Simulation summary

## Y₃GeN₂ [P6₃/mmc, no. 194]
r2SCAN results
volume: 18 Å³/atom